With r²SCAN, we obtain for Ni (Fm-3m) a net magnetization of 0.8 μB per atom. In experiments on it, the saturation moment per atom is 0.606 μB (extrapolated to 0 K). Calculations on ordered Ta0.5Nb0.5As0.5P0.5 (Imm2, orthorhombic) (-2% isotropic strain within the (001) plane) with PET-MAD-S 1.6 (machine-learned potential) yield an atomic volume of 16 Å3/atom.